| Crystal | Space group | Case | Functional | Nearest-neighbor Ag-Te distance (charge state +1) [Å] | Nearest-neighbor Ag-Ge distance (charge state -1) [Å] |
|---|---|---|---|---|---|
| α-GeTe | R3m | interstitial Ag | hybrid DFT (HSE06) | 2.79 | 2.51 |